{"formula": "RhPtSe4", "sg": "C2/m, monoclinic", "xc": "r²SCAN+rVV10", "lightness in the CIE L*a*b* color space": 76, "colour parameter a*": 0.00, "CIELAB b* (+ yellow, − blue)": -4, "CIELAB chroma": 4}
{"formula": "Ni4In", "sg": "I4/m", "xc": "DFT-r2SCAN", "lightness in the CIE L*a*b* color space": 83, "colour parameter a*": 0.00, "CIELAB b* (+ yellow, − blue)": 5, "CIELAB chroma": 5}